We ran B2GP-PLYP-D3(BJ)//ωB97X-D3(BJ) on the gas-phase dissociation GeMe(NH2)2 → Ge(NH2)2 + CH3 (remark: not checked against measurements) and found that its bond dissociation energy at 0 K is 0.99 eV.